C4 Ca3 Co1 (C2/m, monoclinic), +0.5% (100) biaxial strain / GGA-PBEsol (remark: doubtful: the cell may not be fully relaxed; without LO-TO splitting) / ω_max(Γ) 1622 cm-1
Au1 Hf4 Ir1 (P4/mmm, tetragonal), uniaxially strained by +3% along [001] / PET-OMat-S (machine-learned potential) (remark: without LO-TO splitting) / ω_max(Γ) 163 cm-1
Ag1 Hf1 Nb1 (P4/nmm, tetragonal) / MACE-MPA-0 (machine-learned potential) (remark: without LO-TO splitting) / ω_max(Γ) 186 cm-1
C4 Mo2 Si1 Zr1 (P3m1, trigonal), +1% equibiaxial strain in (10-10), other strain components zero / GGA-PBEsol (remark: without LO-TO splitting) / ω_max(Γ) 731 cm-1